Computed values

Compound, Symmetry, Theory, Remark, Result
Fe4Co5, I4/mmm, DFT-r2SCAN, -, G 111 GPa; Young's modulus 281 GPa
I-42d SiO2(001) on P-3m1 Pr2O2S(0001), -, r2SCAN+rVV10, -, separation work 2.47 J m⁻²; shortest distance across the interface 1.62 Å; interface dipole Δ 2.45 eV
MoSe2/BiTeI van der Waals heterostructure, -, r2SCAN+rVV10, -, E_bind 13.3 meV Å⁻²; vertical distance between the layers 3.62 Å; interface dipole Δ 0.0227 eV
Pb (100) (Fm-3m)/Si3Ge (110) (P-4m2) [diamond structure (100)] stack, -, r2SCAN+rVV10, -, shortest distance across the interface 2.71 Å; interface dipole Δ -0.944 eV
Sr2B2O5 (001) (P21/c) on a KMgF3 (110) (Pm-3m) substrate, -, r2SCAN+rVV10 with HSE06 band edges, -, barrier height for holes going from Sr2B2O5 to KMgF3 2.34 eV; barrier height for electrons going from KMgF3 to Sr2B2O5 -1.29 eV
NiGe on AlGaAs2(110), -, r2SCAN with HSE06 band edges, this method failed a lab check: a barrier's change between two contacts on one III–V crystal; this method failed a lab check: a barrier's change between two nitrides or other such compounds on Si or Ge, n-type barrier height 0.878 eV; p-type barrier height 0.861 eV
InSb (100) (F-43m) on a PbTe (100) (Fm-3m) substrate, -, r2SCAN+rVV10 with HSE06 band edges, -, barrier height for holes going from InSb to PbTe 0.503 eV; barrier height for electrons going from PbTe to InSb 0.206 eV
ZrO2 with a NiTa overlayer, -, DFT-r2SCAN, a learned potential made the glass; this method failed a lab check: effective work function on HfO₂, eWF 3.98 eV